{"compound": "Bi₂Te₂Se", "space_group": "No. 160", "system": "free-standing 2D crystal, 2 layers", "method": "PBE+D3(BJ)", "remark": "doubtful", "E_vac − E_CBM [eV]": 4.23}
{"compound": "Sn₂S₃Se", "space_group": "No. 26", "system": "free-standing 2D crystal, 1 layer", "method": "PBE+D3(BJ)", "remark": "doubtful", "E_vac − E_CBM [eV]": 5.14}